Simulation summary

Compound	Space group	Theory	Remark	Result	experiment
Pb4Ta2TeSe3	R3m	r²SCAN+rVV10	the magnetic order is undecided	maximum atomic magnetic moment μ_max 0.11 Bohr magnetons; saturation magnetisation μ_0M_s 0.01 T; unsigned degree of spin polarisation at EF 4 %; FM stabilisation energy against the most favourable competing order 1 meV per magnetic atom	-
Ca2TiSnO6	R3	r²SCAN	-	volume 11.9 A^3/atom	-
Ge2SiO4(BO3)	P1, #1	DD-RSH-CAM with spin-orbit coupling	-	offset of the lowest direct gap above the band gap calculated with DD-RSH-CAM 0.02 eV	-
cesium silver antimony bromide double perovskite	Fm-3m, #225	r²SCAN+rVV10	-	m*_DOS,e 0.71 m_0; effective electron mass mn* in the direction of lowest mass 0.28 m_0; maximum directional electron effective mass 0.28 m_0; CB to CB+1 separation ΔE at the CBM k-point 2.39 eV; hole DOS mass 1.01 m_0; minimum eigenvalue of the hole effective-mass tensor 0.36 m_0	-
TiNbMo4	P4/mmm, #123	GGA-PBEsol	-	volume 15.6 A^3/atom	-
Cu4ZrS4	I-42m, #121	r²SCAN+rVV10	-	volume 18.1 A^3/atom	-
MnBr2 (manganese bromide)	P-3m1, #164	r²SCAN+U+rVV10	-	ΔHf -1.26 eV atom⁻¹	formation enthalpy = -384.9 kJ/mol (hexagonal, 298 K)
Cs2GeI4	Fmm2, #42	HSE06 with spin-orbit coupling	-	fraction of the CBM spin texture along a single axis (HSE06) 100 %; conduction-band-edge spin splitting calculated with HSE06 6 meV; HSE06+SOC band gap 1.29 eV; single-axis spin fraction at the valence band edge in HSE06 99 %; HSE06 spin splitting at the valence band maximum 0.000 meV; Rashba spin-orbit coupling parameter at the bottom of the conduction band in HSE06 0.45 eV Å	-